crystal; space group; system; method; remark; result
WTiO4; Cmmm; -1% uniaxial strain along [001]; DFT-PBEsol; -; "largest Ti–ligand distance in the first coordination shell 1.995 Å; mean transverse strain ε_trans 0.310 %"
ordered Li₃OCl₀.₅Br₀.₅; P4/mmm, #123; -; MACE-MPA-0 (machine-learned potential); -; bulk modulus K 57 GPa
PbFe₂ZrO₆; R3, #146; -; DFT-PBE; -; theoretical bandgap energy 0.88 eV
ScGe2SbSe5; P3m1; -2.25% biaxial strain in the (0001) plane; rev-vdW-DF2; doubtful: the gap is so narrow that the bands may be inverted; electron effective mass m* 0.58 m_e
cubic K₂ReBr₆; -; -; PET-OMat-S (machine-learned potential); not the ground state; "polycrystalline longitudinal sound velocity 2.072 km/s; speed of sound (shear waves, polycrystal) 1.067 km/s; Debye temperature from elastic constants 110.2 K"
ordered Cd₀.₅Zn₀.₅Se₀.₅Te₀.₅; R3m, #160; biaxially strained by +2.4% in the (10-10) plane; Stillinger-Weber (force field); -; lowest optical phonon frequency at Γ (imaginary shown as negative) 67.52 cm^-1
ordered Si₀.₅Ge₀.₅; Pmm2, #25; biaxially strained by +3% in the (001) plane; rev-vdW-DF2; -; volume per atom 22.7 A^3/atom
GaAlAsBi; Pmm2, #25; +2% axial strain in the [001] direction; DFT-r2SCAN; -; volume per atom 27.4 A^3/atom